Calculated properties

| compound | system | functional | remark | E_B(Cu 2p3/2) (E_F = 0, calibrated to one experimental line) [eV] | Cu 2p3/2 binding energy shift relative to the substrate peak [eV] |
|---|---|---|---|---|---|
| bare Cu(111) | surface Cu atom (bonded to 9 Cu, and to O of the adsorbate; 0.1 Å above the adsorbate-free surface's top heavy atom) beside intact adsorbed Si(OEt)4, coverage 0.67 per nm² | RPBE ΔSCF on r2SCAN+rVV10 geometries | its lab check passed, but had no case like this | 932.50 | -0.31 |